Calculated properties

| compound | symmetry | case | theory | vacuum work function [eV] |
|---|---|---|---|---|
| LaRhGe | P63/mmc | (11-20) surface, 8.5 Å film | HSEsol | 3.86 |
| SrMgZn2Ge2 | P-3m1 | (11-20) surface, 8.6 Å film | DFT-PBEsol | 3.33 |
| α-WP₂(110) | - | film thickness 8.7 Å | SCAN+rVV10 | 5.02 |
| Ti2CSb | R-3m | (11-20) surface, 6.4 Å film | rev-vdW-DF2 | 4.00 |
| PbRuTeO₆(112̄0) | P312 | film thickness 10.5 Å | DFT-PBEsol | 5.31 |
| stannite CuZn₂InS₄(100) | I4̄2m | film thickness 5.4 Å | DFT-PBEsol | 5.62 |
| MnAuAg(110) | I4mm | film thickness 7.1 Å | HSEsol | 4.52 |
| Ni₄Cu(110) | I4/m | film thickness 7.8 Å | DFT-PBEsol | 4.61 |
| ScPd₄As₂(001) | P4₂/mnm | film thickness 10.0 Å | DFT (LDA) | 4.79 |
| ZnInGa | - | film, in (001) orientation,, thickness ≈ 12 Å, indices referred to the ordered cell, Pb substituted for the outermost Ga | DFT-r2SCAN | 3.89 |
| Hf₆PtSe₂(101̄0) | P6̄2m | film thickness 6.4 Å | DFT-HSE06 | 3.83 |
| BaCa₄Zn(110) | P4/mmm | film thickness 10.8 Å | DFT-HSE06 | 2.66 |